DFT results

the reaction Ni(cyclo[CCHCHCHCH])* → Ni* + cyclo[CCHCHCHCH]* on Ni/Si-terminated NiSi(010) (axes b < a < c) was studied in rev-vdW-DF2 (remark: this method puts whole depositions too far uphill), where its surface reaction energy ΔE, each adsorbate in its own cell equals -0.16 eV.
Within RPBE//rev-vdW-DF2, dissociation of adsorbed CN into C and N adatoms on the Al-terminated NiAl(100) surface (remark: not checked against measurements) is found to have a surface reaction energy ΔE, each adsorbate in its own cell of -1.07 eV.